Calculated properties

According to HISS, H-decorated O vacancy near the interface of amorphous Al$_{2}$O$_{3}$ on amorphous SiO$_{2}$ (0.5 Å into the a-SiO$_{2}$ from interface 1) (remark: one site in one model; includes a wider rearrangement of the stack; an unsure charge correction; the same calculation in HSE06 missed its lab check) has a (+1/-1) charge transition level above the VBM of amorphous Al$_{2}$O$_{3}$ of 4.95 eV.